DFT results

Formula	Symmetry	Case	Functional	Remark	Result
alpha-quartz SiO2	P3221, no. 154	O vacancy defect complexed with Sn replacing Si, charge +1, spin 1/2, about C1 symmetry, nucleus: O with 2 Si at 1.62 to 1.63 Å, 3.35 Å from the atom with the most spin	HSE06 hybrid DFT	this charge is never the stable one	¹⁷O isotropic hyperfine coupling constant -6.23 MHz; A_dip(¹⁷O) (A∥ = A_iso + 2A_dip) -1.35 MHz; ¹⁷O CQ -5.27 MHz; quadrupolar asymmetry parameter ηQ 0.37; local spin population from Voronoi analysis 0.015 electrons; Ns↑ − Ns↓ in the atom's PAW sphere 0.001 electrons
alpha-Al2O3	R-3c, no. 167	Al vacancy defect, charge +2, spin 3/2, about C1 symmetry, nucleus: O with 1 O at 1.48 Å and 2 Al at 2.07 to 2.08 Å, 2.71 Å from the atom with the most spin	DD-PBE0 on HSE06 geometries	a lower, rearranged state exists; the state is in doubt	¹⁷O isotropic hyperfine coupling constant -5.16 MHz; A_dip(¹⁷O) (A∥ = A_iso + 2A_dip) -1.33 MHz; ¹⁷O CQ -20.7 MHz; local spin population from Voronoi analysis 0.045 electrons
monoclinic HfO2	P21/c	N on O's site next to N on O's site, charge +1, spin 1/2, on the O site with 3 Hf at a mean 2.08 Å and the O site with 3 Hf at a mean 2.08 Å, about C1 symmetry, nucleus: O with 4 Hf at 2.15 to 2.26 Å, 5.03 Å from the atom with the most spin	HSE06 hybrid DFT	-	¹⁷O isotropic hyperfine coupling constant -5.57 MHz; A_dip(¹⁷O) (A∥ = A_iso + 2A_dip) -1.14 MHz; ¹⁷O CQ -0.84 MHz; quadrupolar asymmetry parameter ηQ 0.16; local spin population from Voronoi analysis 0.007 electrons; Ns↑ − Ns↓ in the atom's PAW sphere 0.001 electrons
baddeleyite (ZrO2)	-	Ti replacing Zr, charge -2, spin 1, about C1 symmetry, nucleus: O with 2 Zr at 1.98 to 2.08 Å and 1 Ti at 2.15 Å, 2.15 Å from the atom with the most spin	r²SCAN on HSE06 geometries	in a test radical the isotropic part was over 25% off the all-electron value	¹⁷O isotropic hyperfine coupling constant 0.54 MHz; A_dip(¹⁷O) (A∥ = A_iso + 2A_dip) -0.47 MHz
HfZrO4	Pc	Al on Hf's site next to a vacancy of O, polar orthorhombic phase, Hf and Zr in alternate (001) planes, charge +2, spin 1/2, on the O site with 2 Hf and 2 Zr at a mean 2.19 Å, about C1 symmetry, nucleus: O with 1 Al at 1.94 Å, 1 Zr at 2.36 Å and 1 Hf at 2.50 Å, with the most spin	HSE06 hybrid DFT	-	¹⁷O isotropic hyperfine coupling constant -47.3 MHz; A_dip(¹⁷O) (A∥ = A_iso + 2A_dip) -116 MHz; ¹⁷O CQ -12.5 MHz; quadrupolar asymmetry parameter ηQ 0.30; local spin population from Voronoi analysis 0.763 electrons; Ns↑ − Ns↓ in the atom's PAW sphere 0.012 electrons
wurtzite ZnO	P63mc	vacancy of O next to a vacancy of Zn, charge +2, spin 1, about Cs symmetry, nucleus: O with 4 Zn at 1.95 to 1.98 Å, 3.04 Å from the atom with the most spin, mean of 2 alike, the higher in isotropic coupling's size of 2 such	PBEsol on HSE06 geometries	-	¹⁷O isotropic hyperfine coupling constant -0.76 MHz; A_dip(¹⁷O) (A∥ = A_iso + 2A_dip) -3.42 MHz; ¹⁷O CQ -0.56 MHz; local spin population from Voronoi analysis 0.046 electrons
InGaZnO4	P2/m, no. 10	Zn-on-Ga antisite complexed with Mg replacing Zn, Ga and Zn ordered in rows, charge 0, spin 1/2, about C1 symmetry, nucleus: O with 1 Ga at 1.89 Å, 2 Zn at 1.99 Å and 1 Mg at 2.10 Å, 2.81 Å from the atom with the most spin	PBEsol on HSE06 geometries	-	¹⁷O isotropic hyperfine coupling constant -1.64 MHz; A_dip(¹⁷O) (A∥ = A_iso + 2A_dip) -4.60 MHz; ¹⁷O CQ 4.20 MHz; local spin population from Voronoi analysis 0.027 electrons
Si2N2O	Cmc21, no. 36	Si vacancy defect complexed with an O-on-N antisite, charge 0, spin 1/2, about C1 symmetry, nucleus: O with 2 Si at 1.62 to 1.64 Å, 2.73 Å from the atom with the most spin	r²SCAN on HSE06 geometries	in a test radical the isotropic part was over 25% off the all-electron value	¹⁷O isotropic hyperfine coupling constant -16.6 MHz; A_dip(¹⁷O) (A∥ = A_iso + 2A_dip) -2.76 MHz
beta-Ga2O3	C2/m	Al on Ga's site next to interstitial O, charge +1, spin 1/2, on the Ga site with 6 O at a mean 2.00 Å, about C1 symmetry, nucleus: O with 1 O at 1.31 Å and 1 Al at 1.91 Å, part of the defect and with the most spin	DD-PBE0 on HSE06 geometries	-	¹⁷O isotropic hyperfine coupling constant -49.3 MHz; A_dip(¹⁷O) (A∥ = A_iso + 2A_dip) -93.5 MHz; ¹⁷O CQ 14.9 MHz; local spin population from Voronoi analysis 0.515 electrons